DFT results

Formula; Symmetry; Method; m*_DOS,h (HSE06) [m0]
ordered AgGaTe1.5S0.5; C2, monoclinic; HSE06 with spin-orbit coupling where it matters, at 300 K; 0.41